W (Im-3m), solute Ag on the (110) surface, unreconstructed, with the step along [1-11], on the vicinal (5 4 -1) surface with terraces 11.6 Å wide, one Ag per 8.2 Å of step, with Ag in place of a step-edge W atom by PBEsol → vertical position with respect to the bulk-terminated step edge (positive upward) 0.09 Å, in-plane offset Δx from the unrelaxed step edge in the step-down direction 0.02 Å, d_min(Ag-W) 2.78 Å